Relaxed structures from a DFT study of these cases:
- an O vacancy with added H and OH near the interface of HfO2/SiO2 on Si(001)
- an O vacancy near the interface of HfO2/SiO2 on Si(001)

They can include metastable forms and reference structures, such as a clean host or a free molecule. Learned potentials proposed many of the starting structures, and made any amorphous part.

A periodic cell (H6Hf33O130Si122, charge -2), relaxed in r2SCAN:
291
Lattice="10.8885 0 0 0 10.8885 0 1.0762 -0.3654 37.9438" pbc="T T T"
O 2.854 2.738 0.11
O 8.32 8.116 0.165
Si 4.032 3.863 0.294
Si 9.461 9.274 0.271
Si 1.598 1.741 0.425
Si 2.008 7.061 0.388
Si 4.105 9.393 0.435
Si 7.203 6.981 0.505
Si 7.51 1.807 0.587
Si 9.178 3.579 0.622
Si 0.242 8.155 1.546
Si 2.824 0.06 1.62
Si 8.485 0.024 1.719
Si 5.671 2.791 1.657
Si 3.029 5.47 1.724
Si 8.304 5.393 1.802
Si 5.636 8.2 1.752
Si 0.105 2.768 1.858
Si 4.268 1.389 2.982
Si 9.782 6.803 3.002
Si 1.525 9.54 3.006
Si 1.56 4.165 3.078
Si 4.341 6.812 3.138
Si 7.036 9.579 3.056
Si 9.784 1.299 3.202
Si 6.918 4.115 3.167
Si 5.628 0.036 4.38
Si 2.926 2.748 4.374
Si 8.343 2.713 4.424
Si 0.21 5.498 4.438
Si 2.907 8.198 4.378
Si 8.407 8.173 4.366
Si 5.638 5.477 4.537
Si 0.256 10.842 4.495
Si 1.607 1.381 5.786
Si 6.981 1.373 5.777
Si 4.246 4.086 5.805
Si 9.725 4.095 5.767
Si 7.059 6.847 5.8
Si 1.566 6.855 5.779
Si 9.732 9.503 5.798
Si 4.28 9.55 5.758
Si 2.949 0.026 7.146
Si 8.356 0.006 7.1
Si 0.208 2.735 7.112
Si 5.634 2.732 7.125
Si 2.902 5.478 7.121
Si 8.389 5.457 7.145
Si 5.661 8.201 7.117
Si 0.203 8.164 7.153
Si 4.309 1.385 8.516
Si 9.711 1.373 8.461
Si 1.551 4.119 8.48
Si 6.996 4.09 8.479
Si 4.292 6.82 8.469
Si 9.736 6.814 8.526
Si 1.566 9.539 8.485
Si 7.02 9.554 8.494
Si 11.048 -0.012 9.805
Si 8.347 2.724 9.822
Si 2.943 2.787 9.814
Si 5.638 5.449 9.829
Si 2.956 8.193 9.818
Si 5.683 0.026 9.857
Si 11.086 5.446 9.865
Si 8.363 8.187 9.856
Si 1.551 1.385 11.06
Si 4.308 4.109 11.247
Si 9.673 4.091 11.189
Si 1.593 6.833 11.17
Si 6.977 6.817 11.19
Si 4.336 9.536 11.19
Si 9.702 9.547 11.248
Si 7.031 1.374 11.254
Si 2.942 0.082 12.389
Si 11.048 2.657 12.412
Si 8.318 5.473 12.548
Si 11.122 8.171 12.529
Si 5.67 2.733 12.616
Si 2.951 5.522 12.564
Si 5.66 8.165 12.596
Si 8.318 -0.025 12.662
Si 1.515 4.059 13.68
Si 1.642 9.608 13.752
Si 4.271 1.323 13.896
Si 9.782 1.325 13.917
Si 9.727 6.826 13.874
Si 7.002 4.12 14.001
Si 4.226 6.92 14.025
Si 6.977 9.465 14.089
Si 2.626 2.542 15.024
Si 10.916 5.198 15.037
Si 0.55 0.197 15.184
Si 8.725 2.978 15.158
Si 3.276 8.785 15.202
H 9.689 9.489 15.181
Si 5.091 10.403 15.192
Si 5.791 5.724 15.284
Si 8.715 8.363 15.326
O 1.565 1.428 15.566
O 9.829 4.101 15.671
O 7.019 6.747 15.795
H 0.813 5.823 16.128
O 3.06 3.331 16.391
O 8.175 2.2 16.499
H 5.381 -0.059 16.595
O 5.092 5.38 16.733
H 7.004 6.935 16.74
O 2.522 8.666 16.701
O 11.303 10.37 16.672
O 8.85 8.056 16.991
Si 1.336 9.38 17.568
Si 2.584 3.346 17.932
O 6.465 3.524 17.913
Si 7.864 2.707 17.996
O 10.053 5.916 18.007
O 1.065 3.949 18.08
Si 5.292 4.611 18.129
Si 9.803 7.51 18.187
O 11.237 8.256 18.203
O 2.675 1.854 18.532
O 9.217 3.475 18.503
Si 10.505 4.486 18.641
O 3.813 4.165 18.65
O 2.022 10.2 18.793
O 7.472 1.486 18.96
O 5.933 5.558 19.289
Si 2.104 0.746 19.546
O 9.028 7.739 19.633
O 0.6 1.267 19.91
O 6.687 10.063 19.983
O 10.728 4.727 20.219
Si 7.556 0.538 20.251
O 9.154 0.251 20.432
Si 6.387 5.186 20.806
O 2.977 0.63 20.897
Si 10.408 1.032 21.06
O 7.832 4.533 21.081
Si 9.211 7.989 21.226
Hf 6.005 8.806 21.322
O 5.285 4.159 21.448
O 6.386 6.661 21.504
O 7.108 1.203 21.645
O 10.376 8.954 21.599
O 3.262 5.765 21.685
Hf 9.725 4.464 21.829
O 10.039 2.417 21.898
O 4.147 8.239 21.865
O 9.333 6.579 22.081
O 7.869 8.564 22.053
O 2.85 3.16 22.193
Si 3.896 4.373 22.216
O 1.553 7.699 22.165
O 11.043 0.282 22.351
Si 3.022 7.198 22.378
O 5.422 10.273 22.579
Hf 3.167 1.056 22.822
Hf 0.701 9.244 23.135
O 11.29 4.814 23.154
Hf 7.587 6.645 23.332
O 2.592 9.965 23.286
Hf 6.608 0.856 23.539
O 4.946 1.977 23.568
O 1.582 1.822 23.748
O 6.466 5.024 23.83
O 3.851 4.606 23.875
Hf 10.437 1.549 23.966
O 8.415 2.004 24.007
O 8.857 4.877 23.958
O 5.886 7.632 24.03
O 3.355 7.225 24.052
Hf 4.441 9.22 24.139
Hf 1.85 3.831 24.19
Hf 10.431 6.042 24.737
O 11.461 7.842 24.669
O 10.64 10.613 24.747
O 8.728 7.466 24.787
O 6.213 10.161 24.908
O 3.717 0.357 25.044
Hf 7.494 3.618 25.019
Hf 5.043 5.949 24.997
O 10.992 3.087 25.27
O 1.38 5.498 25.47
O 6.585 1.691 25.551
Hf 4.527 2.222 25.692
O 2.699 3.035 25.932
O 5.587 4.04 25.955
Hf 2.153 7.335 26.024
O 3.716 8.784 26.04
O 6.695 6.304 26.329
O 3.757 6.044 26.519
O 8.592 9.796 26.529
O 9.794 6.018 26.613
Hf 6.783 -0.22 26.772
Hf 8.295 7.619 26.785
Hf 10.511 10.434 26.801
O 1.451 0.793 26.866
O 7.996 3.782 26.909
O 1.277 9.139 26.876
Hf 3.028 10.499 26.903
O 9.921 1.47 27.046
Hf 0.935 2.731 27.169
O 4.716 0.912 27.351
O 6.51 8.823 27.572
Hf 6.505 4.94 27.894
O 9.973 7.975 28.019
O 1.937 6.921 28.079
O 7.27 1.156 28.204
O 10.383 3.937 28.211
O 2.225 3.819 28.337
Hf 8.87 2.517 28.381
O 4.885 3.732 28.496
Hf 3.385 5.488 28.508
O 8.022 6.197 28.551
Hf 9.953 5.879 28.749
O 5.223 6.422 28.855
O 2.763 9.743 28.874
O 10.614 10.355 28.887
Hf 0.833 8.534 28.984
Hf 5.586 1.908 29.184
O 0.917 1.89 29.36
O 7.291 3.496 29.403
Hf 5.764 8.353 29.395
O 5.407 10.509 29.66
O 3.719 1.53 29.887
O 11.058 6.961 30.117
Hf 2.351 2.994 30.209
O 9.271 1.904 30.278
O 2.894 5.143 30.393
O 7.376 8.225 30.382
Hf 3.603 10.387 30.523
Hf 10.893 0.512 30.593
O 9.53 4.684 30.75
O 4.4 8.497 30.897
O 0.913 9.382 30.896
O 5.842 2.527 31.235
Hf 7.917 3.265 31.395
O 1.94 0.878 31.607
O 1.048 3.706 31.664
Si 10.568 4.521 31.969
Si 7.705 8.424 31.95
O 3.498 3.402 32.074
O 7.064 4.95 32.078
O 9.166 7.861 32.207
Hf 11.159 7.889 32.151
O 9.873 0.118 32.284
O 2.387 7.232 32.265
O 7.458 9.972 32.322
Si 4.828 2.619 32.515
Hf 2.506 5.203 32.471
O 7.797 1.727 32.626
O 11.229 5.834 32.627
O 3.201 9.857 32.703
O 6.496 7.61 32.768
Si 8.4 0.27 32.932
O 4.255 1.132 32.874
O 4.719 5.965 32.948
Si 2.739 0.495 32.997
Hf 4.047 7.973 32.967
O 9.752 3.611 33.074
Si 6.369 5.955 33.102
O 5.434 3.33 33.851
O 11.179 8.742 33.936
O 1.915 0.797 34.314
O 2.437 5.221 34.429
O 7.178 5.849 34.512
O 8.253 0.089 34.553
Si 9.973 3.456 34.741
O 3.405 7.638 34.819
O 11.5 2.897 35.068
O 9.244 7.481 35.235
O 8.773 2.528 35.255
O 3.476 2.555 35.316
O 9.628 4.932 35.285
Si 5.104 2.814 35.386
Si 10.74 8.157 35.372
O 6.187 1.582 35.519
Si 1.948 1.969 35.453
Si 8.473 6.076 35.488
Si 2.433 6.473 35.455
Si 7.801 1.259 35.577
O 11.809 6.993 35.715
O 5.432 3.821 36.621
O 10.8 9.235 36.608
O 1.86 1.274 36.908
O 2.856 5.909 36.914
O 7.85 6.008 36.98
O 8.148 0.799 37.07
H 10.725 3.631 37.226
H 5.83 9.602 37.166
O 4.103 7.893 37.876

A periodic cell (H6Hf33O130Si122), relaxed in r2SCAN:
291
Lattice="10.8885 0 0 0 10.8885 0 1.0762 -0.3654 37.9438" pbc="T T T"
O 2.866 2.734 0.12
O 8.329 8.117 0.175
Si 9.472 9.274 0.244
Si 4.044 3.861 0.268
Si 1.603 1.739 0.401
Si 2.015 7.053 0.357
Si 4.115 9.39 0.393
Si 7.524 1.804 0.548
Si 7.212 6.976 0.478
Si 9.196 3.584 0.582
Si 0.255 8.154 1.521
Si 2.84 0.056 1.59
Si 5.687 2.786 1.631
Si 8.497 0.026 1.694
Si 3.04 5.469 1.7
Si 5.645 8.202 1.722
Si 0.114 2.772 1.835
Si 8.322 5.39 1.776
Si 4.286 1.382 2.954
Si 9.799 6.8 2.977
Si 1.544 9.535 2.977
Si 7.047 9.579 3.026
Si 6.941 4.107 3.136
Si 1.575 4.165 3.052
Si 4.355 6.809 3.107
Si 9.797 1.3 3.174
Si 8.418 8.173 4.347
Si 5.643 0.033 4.364
Si 2.944 2.744 4.354
Si 8.362 2.711 4.42
Si 0.228 5.497 4.422
Si 2.926 8.194 4.365
Si 5.657 5.47 4.509
Si 0.272 10.842 4.471
Si 4.299 9.547 5.743
Si 1.622 1.377 5.764
Si 6.996 1.369 5.764
Si 4.267 4.085 5.783
Si 9.747 4.096 5.755
Si 7.068 6.839 5.776
Si 1.584 6.851 5.765
Si 9.751 9.504 5.776
Si 2.965 0.025 7.137
Si 8.379 0.004 7.096
Si 0.231 2.732 7.109
Si 5.651 2.733 7.123
Si 2.926 5.477 7.117
Si 8.399 5.455 7.136
Si 0.222 8.166 7.146
Si 5.676 8.191 7.113
Si 4.326 1.381 8.508
Si 9.737 1.368 8.46
Si 1.579 4.115 8.471
Si 7.014 4.088 8.482
Si 4.311 6.813 8.476
Si 9.749 6.812 8.507
Si 1.588 9.539 8.482
Si 7.043 9.546 8.477
Si 5.706 0.014 9.842
Si 11.077 -0.012 9.819
Si 8.367 2.714 9.835
Si 2.971 2.789 9.826
Si 11.097 5.441 9.846
Si 2.969 8.19 9.839
Si 5.662 5.447 9.851
Si 8.385 8.186 9.857
Si 1.582 1.386 11.072
Si 7.042 1.348 11.248
Si 9.705 4.089 11.186
Si 1.574 6.826 11.164
Si 7.011 6.824 11.202
Si 4.376 9.535 11.195
Si 4.331 4.108 11.268
Si 9.722 9.545 11.254
Si 2.997 0.095 12.401
Si 11.08 2.663 12.436
Si 5.718 2.714 12.629
Si 2.939 5.538 12.554
Si 8.372 5.487 12.558
Si 5.714 8.178 12.63
Si 11.132 8.181 12.558
Si 8.346 -0.028 12.68
Si 1.553 4.049 13.71
Si 1.695 9.605 13.733
Si 4.308 1.323 13.934
Si 9.801 1.326 13.93
Si 9.769 6.825 13.931
Si 7.07 4.123 13.975
Si 4.239 6.927 13.991
Si 7.032 9.491 14.151
H 4.325 4.123 14.792
Si 2.648 2.529 15.083
Si 5.306 5.203 15.11
Si 10.96 5.181 15.078
Si 0.581 0.176 15.155
Si 8.744 2.978 15.188
Si 3.302 8.769 15.215
Si 5.117 10.399 15.234
Si 8.323 7.903 15.471
O 1.588 1.382 15.594
O 9.864 4.086 15.69
O 7.167 6.765 15.811
H 0.856 5.807 16.166
O 8.145 2.224 16.511
O 2.995 3.303 16.472
H 5.388 -0.068 16.64
O 11.229 10.238 16.561
O 5.184 5.445 16.748
H 6.778 6.795 16.692
O 2.52 8.646 16.687
O 8.969 8.188 16.97
Si 1.322 9.368 17.537
O 6.389 3.489 17.938
Si 7.819 2.722 18.014
Si 2.541 3.401 18.01
O 10.014 5.954 17.983
O 1.014 3.987 18.11
Si 5.277 4.643 18.143
Si 9.821 7.549 18.21
O 11.273 8.259 18.256
O 9.157 3.526 18.503
O 2.666 1.942 18.664
O 3.774 4.271 18.655
Si 10.45 4.529 18.652
O 2.01 10.282 18.682
O 7.475 1.479 18.962
O 5.952 5.575 19.289
Si 2.057 0.758 19.556
O 9.016 7.776 19.631
O 11.422 1.233 19.892
O 6.638 10.077 19.993
O 10.675 4.783 20.222
Si 7.511 0.549 20.267
O 9.097 0.242 20.491
Si 6.372 5.197 20.814
O 2.903 0.566 20.913
Si 10.37 1.025 21.074
O 7.81 4.536 21.102
Si 9.19 8.008 21.233
Hf 5.979 8.812 21.333
O 5.261 4.168 21.432
O 6.366 6.673 21.508
O 7.036 1.233 21.643
O 10.36 8.966 21.605
O 3.232 5.767 21.672
Hf 9.7 4.47 21.842
O 10.025 2.425 21.899
O 4.126 8.241 21.883
O 9.306 6.592 22.078
O 7.845 8.583 22.057
O 2.836 3.148 22.18
Si 3.87 4.374 22.199
O 1.53 7.702 22.171
O 11.032 0.29 22.36
Si 2.997 7.194 22.38
O 5.369 10.294 22.589
Hf 3.136 1.04 22.815
Hf 0.679 9.243 23.146
O 11.279 4.822 23.152
Hf 7.573 6.649 23.334
O 2.571 9.958 23.314
Hf 6.563 0.866 23.54
O 4.891 1.977 23.597
O 1.576 1.822 23.752
O 6.458 5.022 23.819
O 3.828 4.613 23.856
Hf 10.422 1.55 23.972
O 8.395 1.996 24.002
O 8.848 4.878 23.954
O 5.869 7.631 24.035
O 3.337 7.218 24.055
Hf 4.426 9.205 24.14
Hf 1.834 3.838 24.182
Hf 10.419 6.04 24.742
O 11.448 7.837 24.678
O 10.62 10.611 24.747
O 8.719 7.462 24.79
O 6.211 10.16 24.896
Hf 7.49 3.619 25.014
Hf 5.029 5.936 24.985
O 3.707 0.35 25.064
O 10.985 3.088 25.267
O 1.37 5.49 25.473
O 6.573 1.684 25.552
Hf 4.534 2.213 25.734
O 2.707 3.021 25.907
O 5.578 4.025 25.93
Hf 2.147 7.326 26.018
O 3.708 8.783 26.041
O 6.689 6.284 26.323
O 3.751 6.032 26.511
O 8.591 9.778 26.528
O 9.777 6.002 26.613
Hf 6.808 -0.235 26.762
Hf 8.288 7.596 26.786
Hf 10.51 10.427 26.799
O 1.444 0.784 26.853
O 7.986 3.767 26.906
O 1.272 9.13 26.875
Hf 3.009 10.484 26.912
O 9.912 1.461 27.036
Hf 0.928 2.723 27.164
O 4.684 0.896 27.357
O 6.483 8.824 27.558
Hf 6.5 4.925 27.892
O 9.965 7.955 28.02
O 1.938 6.912 28.076
O 7.258 1.141 28.194
O 10.379 3.923 28.205
O 2.23 3.8 28.323
Hf 8.866 2.505 28.379
O 4.896 3.672 28.447
Hf 3.37 5.478 28.495
O 8.011 6.183 28.549
Hf 9.943 5.863 28.754
O 5.215 6.394 28.849
O 2.761 9.731 28.871
O 10.608 10.342 28.88
Hf 0.825 8.52 28.981
Hf 5.589 1.887 29.206
O 0.914 1.875 29.348
O 7.289 3.48 29.403
Hf 5.756 8.335 29.389
O 5.402 10.493 29.662
O 3.718 1.515 29.896
O 11.06 6.944 30.113
Hf 2.347 2.977 30.203
O 9.269 1.891 30.273
O 2.901 5.117 30.382
O 7.372 8.21 30.367
Hf 3.599 10.372 30.524
Hf 10.89 0.499 30.588
O 9.527 4.676 30.738
O 4.394 8.478 30.887
O 0.911 9.369 30.887
O 5.84 2.512 31.235
Hf 7.918 3.253 31.395
O 1.934 0.866 31.604
O 1.044 3.697 31.651
Si 7.701 8.411 31.936
Si 10.566 4.513 31.956
O 3.49 3.385 32.072
O 7.062 4.937 32.071
Hf 11.155 7.875 32.139
O 9.162 7.85 32.199
O 9.87 0.101 32.276
O 2.385 7.218 32.254
O 7.451 9.959 32.306
Si 4.821 2.603 32.511
Hf 2.504 5.191 32.46
O 7.795 1.714 32.624
O 11.225 5.822 32.622
O 3.198 9.843 32.696
O 6.49 7.597 32.754
Si 8.395 0.253 32.918
O 4.25 1.118 32.877
O 4.714 5.95 32.942
Si 2.735 0.481 32.991
Hf 4.046 7.958 32.956
O 9.746 3.599 33.057
Si 6.364 5.944 33.09
O 5.435 3.318 33.841
O 11.188 8.728 33.925
O 1.915 0.782 34.312
O 2.426 5.205 34.419
O 8.249 0.07 34.54
O 7.176 5.841 34.502
Si 9.971 3.444 34.72
O 3.403 7.625 34.811
O 11.497 2.888 35.057
O 8.775 2.517 35.247
O 9.248 7.473 35.231
O 3.477 2.546 35.318
O 9.629 4.92 35.272
Si 1.946 1.964 35.435
Si 5.104 2.802 35.37
Si 2.43 6.46 35.437
Si 10.745 8.145 35.355
O 6.187 1.573 35.519
Si 8.476 6.066 35.465
Si 7.801 1.247 35.553
O 11.811 6.986 35.725
O 5.436 3.815 36.605
O 10.801 9.233 36.591
O 1.857 1.277 36.9
O 2.862 5.891 36.898
O 8.155 0.784 37.049
O 7.859 5.999 36.965
H 5.841 9.594 37.125
H 10.759 3.643 37.198
O 4.111 7.888 37.861

A periodic cell (H6Hf33O130Si122, charge +2), relaxed in r2SCAN:
291
Lattice="10.8885 0 0 0 10.8885 0 1.0762 -0.3654 37.9438" pbc="T T T"
O 2.837 2.753 0.149
O 8.297 8.138 0.202
Si 9.449 9.284 0.23
Si 4.022 3.872 0.254
Si 1.989 7.057 0.34
Si 1.574 1.75 0.387
Si 4.083 9.406 0.373
Si 7.502 1.816 0.529
Si 7.186 6.984 0.462
Si 9.169 3.6 0.566
Si 0.226 8.159 1.51
Si 2.808 0.068 1.578
Si 5.663 2.796 1.619
Si 8.471 0.04 1.682
Si 3.017 5.48 1.693
Si 5.611 8.212 1.702
Si 0.081 2.783 1.824
Si 8.292 5.399 1.768
Si 4.253 1.395 2.934
Si 1.542 4.178 3.031
Si 9.765 6.812 2.96
Si 1.51 9.547 2.961
Si 7.012 9.593 3
Si 6.907 4.12 3.126
Si 4.323 6.826 3.093
Si 9.762 1.315 3.162
Si 5.606 0.043 4.341
Si 2.907 2.754 4.334
Si 8.377 8.187 4.324
Si 8.326 2.724 4.408
Si 0.191 5.506 4.402
Si 2.889 8.207 4.351
Si 0.235 -0.035 4.457
Si 5.622 5.486 4.499
Si 1.58 1.394 5.747
Si 6.952 1.379 5.74
Si 9.71 4.112 5.737
Si 1.541 6.861 5.743
Si 4.26 9.564 5.722
Si 4.222 4.099 5.76
Si 7.032 6.862 5.763
Si 9.706 9.517 5.753
Si 2.921 0.037 7.117
Si 8.332 0.015 7.072
Si 5.606 2.745 7.095
Si 11.077 2.749 7.095
Si 2.876 5.483 7.096
Si 8.366 5.474 7.117
Si 5.63 8.211 7.099
Si 11.06 8.173 7.12
Si 9.685 1.382 8.431
Si 6.966 4.108 8.441
Si 4.257 6.825 8.446
Si 1.532 9.55 8.447
Si 4.277 1.401 8.482
Si 1.531 4.131 8.465
Si 9.718 6.819 8.499
Si 6.998 9.566 8.463
Si 5.66 0.046 9.826
Si 11.027 0.001 9.783
Si 8.319 2.745 9.794
Si 2.92 2.797 9.812
Si 5.606 5.453 9.81
Si 2.894 8.184 9.804
Si 8.339 8.194 9.832
Si 11.063 5.457 9.862
Si 1.514 1.4 11.046
Si 4.274 9.572 11.125
Si 6.969 1.431 11.219
Si 4.273 4.136 11.242
Si 9.649 4.094 11.176
Si 1.536 6.843 11.199
Si 6.957 6.82 11.154
Si 9.673 9.558 11.214
Si 2.909 0.098 12.375
Si 11.021 2.662 12.427
Si 8.271 5.46 12.54
Si 5.583 8.143 12.527
Si 8.328 0.06 12.593
Si 5.625 2.768 12.641
Si 2.906 5.522 12.587
Si 11.077 8.224 12.561
Si 1.497 4.034 13.713
Si 1.643 9.623 13.754
Si 6.711 9.734 13.801
Si 9.766 1.325 13.944
Si 4.206 1.35 13.888
Si 9.741 6.759 13.864
Si 7.013 4.107 14.036
Si 4.197 6.935 14.032
Si 2.579 2.522 15.091
Si 10.926 5.162 15.093
H 7.901 9.122 15.085
Si 0.535 0.169 15.206
Si 8.715 2.946 15.231
Si 3.245 8.784 15.233
Si 5.005 10.458 15.225
Si 5.753 5.702 15.261
O 1.522 1.398 15.642
Si 8.503 7.766 15.561
O 9.801 4.101 15.691
O 6.996 6.923 15.872
H 0.794 5.848 16.16
O 3.079 3.326 16.405
O 8.189 2.145 16.543
H 5.478 -0.009 16.573
O 11.187 10.196 16.585
O 2.496 8.649 16.699
O 5.187 5.474 16.759
H 6.764 7.044 16.813
O 8.975 7.953 17.079
Si 1.304 9.357 17.586
O 6.518 3.557 17.844
Si 2.631 3.353 17.976
Si 7.878 2.683 18.053
O 1.104 3.927 18.08
O 10.115 5.846 18.055
Si 5.361 4.637 18.16
Si 9.899 7.415 18.346
O 11.295 8.209 18.28
O 9.261 3.419 18.509
O 2.748 1.872 18.569
O 3.867 4.209 18.619
Si 10.554 4.414 18.72
O 1.991 10.278 18.7
O 7.409 1.494 19.003
O 6.015 5.579 19.288
Si 2.118 0.768 19.568
O 9.055 7.685 19.699
O 0.621 1.306 19.912
O 6.716 10.032 20.005
Si 7.569 0.514 20.286
O 10.784 4.673 20.271
O 9.183 0.279 20.383
Si 6.441 5.201 20.833
O 2.991 0.57 20.892
Si 10.425 1.039 21.068
O 7.878 4.522 21.055
Si 9.235 7.99 21.301
O 5.314 4.177 21.42
Hf 6.021 8.812 21.392
O 6.452 6.676 21.509
O 10.413 8.963 21.58
O 7.141 1.162 21.685
O 3.267 5.75 21.661
O 4.162 8.212 21.777
O 10.046 2.412 21.912
Hf 9.741 4.449 21.892
O 9.365 6.574 22.127
O 7.907 8.582 22.111
O 2.906 3.127 22.165
Si 3.919 4.368 22.197
O 1.573 7.697 22.151
O 11.065 0.278 22.343
Si 3.044 7.193 22.352
O 5.376 10.303 22.613
Hf 3.206 1.034 22.822
Hf 0.731 9.234 23.142
O 11.325 4.807 23.161
O 2.62 9.948 23.297
Hf 7.617 6.659 23.38
Hf 6.613 0.846 23.585
O 4.949 1.973 23.614
O 1.625 1.808 23.735
O 3.867 4.612 23.849
O 6.499 5.024 23.808
Hf 10.467 1.532 23.983
O 8.438 1.986 24.023
O 8.89 4.861 23.966
O 3.39 7.234 24.028
O 5.902 7.648 24.008
Hf 1.881 3.823 24.191
Hf 4.45 9.22 24.183
O 11.498 7.825 24.667
O 10.666 10.593 24.741
Hf 10.463 6.031 24.758
O 8.774 7.464 24.811
O 6.251 10.148 24.918
Hf 7.523 3.61 25.023
Hf 5.063 5.935 24.977
O 3.747 0.336 25.065
O 11.032 3.072 25.264
O 1.416 5.479 25.476
O 6.614 1.672 25.577
Hf 4.574 2.207 25.758
O 2.747 3.009 25.907
O 5.611 4.022 25.915
Hf 2.182 7.317 26.026
O 3.742 8.774 26.063
O 6.727 6.277 26.303
O 3.789 6.028 26.503
O 8.624 9.773 26.539
O 9.824 5.993 26.624
Hf 6.84 -0.25 26.794
Hf 8.323 7.594 26.807
Hf 10.54 10.423 26.804
O 1.475 0.778 26.851
O 8.019 3.762 26.909
O 1.3 9.12 26.878
Hf 3.032 10.478 26.933
O 9.941 1.457 27.033
Hf 0.955 2.715 27.173
O 4.713 0.88 27.366
O 6.523 8.801 27.568
Hf 6.529 4.92 27.886
O 9.992 7.945 28.034
O 1.97 6.902 28.076
O 7.29 1.13 28.214
O 10.409 3.913 28.211
O 2.262 3.784 28.324
Hf 8.895 2.496 28.387
O 4.927 3.652 28.42
Hf 3.397 5.464 28.494
O 8.038 6.177 28.543
Hf 9.971 5.851 28.765
O 5.243 6.377 28.846
O 2.78 9.726 28.88
O 10.635 10.335 28.878
Hf 0.851 8.512 28.987
Hf 5.616 1.883 29.21
O 0.935 1.864 29.344
O 7.311 3.475 29.402
Hf 5.779 8.317 29.396
O 5.427 10.475 29.657
O 3.746 1.508 29.901
O 11.09 6.932 30.12
Hf 2.364 2.963 30.207
O 9.292 1.889 30.281
O 2.929 5.106 30.38
O 7.392 8.19 30.374
Hf 3.63 10.365 30.527
Hf 10.908 0.49 30.592
O 9.54 4.677 30.735
O 4.413 8.466 30.892
O 0.921 9.364 30.891
O 5.856 2.512 31.237
Hf 7.934 3.25 31.395
O 1.951 0.864 31.602
O 1.056 3.697 31.646
Si 7.714 8.402 31.943
Si 10.58 4.512 31.953
O 3.498 3.376 32.078
O 7.074 4.932 32.07
Hf 11.165 7.868 32.137
O 9.174 7.84 32.214
O 9.883 0.094 32.279
O 2.397 7.215 32.257
O 7.463 9.952 32.305
Si 4.833 2.6 32.508
Hf 2.518 5.188 32.453
O 7.807 1.71 32.629
O 11.237 5.817 32.628
O 3.215 9.839 32.697
O 6.499 7.592 32.76
Si 8.406 0.247 32.913
O 4.266 1.116 32.886
O 4.72 5.942 32.942
Si 2.75 0.477 32.989
Hf 4.058 7.954 32.956
O 9.753 3.598 33.053
Si 6.37 5.938 33.084
O 5.44 3.321 33.841
O 11.202 8.724 33.928
O 1.923 0.78 34.308
O 2.426 5.197 34.419
O 8.253 0.066 34.54
O 7.177 5.832 34.502
Si 9.971 3.443 34.709
O 3.41 7.618 34.818
O 11.495 2.889 35.06
O 9.251 7.47 35.243
O 3.477 2.544 35.332
O 8.778 2.517 35.253
O 9.632 4.916 35.275
Si 10.749 8.14 35.348
Si 1.943 1.966 35.421
Si 5.103 2.802 35.359
Si 2.431 6.455 35.426
Si 7.799 1.248 35.537
O 6.186 1.577 35.525
Si 8.479 6.061 35.452
O 11.817 6.99 35.744
O 5.424 3.816 36.606
O 10.789 9.234 36.589
O 1.84 1.282 36.895
O 2.857 5.881 36.897
O 8.141 0.785 37.045
O 7.855 5.997 36.959
H 5.808 9.614 37.11
H 10.75 3.672 37.195
O 4.071 7.906 37.864
